* 3C-SiC in F-43m, (110) surface, 4.7 Å film, hydrogen-capped: RPBE valence band maximum below the vacuum level 5.1 eV